## TaVCo2Ni2Si6 (Pm), 2 + 2 superlattice
HSE06 results
calculated band gap: 0.21 eV

## CoCuF4 (P-421m), 2 + 2 superlattice
r2SCAN results
remark: doubtful
calculated band gap: 0.00 eV

## TiSeHBr (R3m, rhombohedral)
LDA (VWN) results
calculated band gap: 1.02 eV

## GdCu2 intermetallic (Imma, orthorhombic)
HSE06 results
calculated band gap: 0.00 eV